Al4BGaN8Sc2 (I-4m2, tetragonal) by revPBE (remark: doubtful: it includes the strain energy of another functional's geometry) => excess enthalpy over a mechanical mixture of P-42m ScGaAl2N4 and P-42m ScBAl2N4 40.59 meV/atom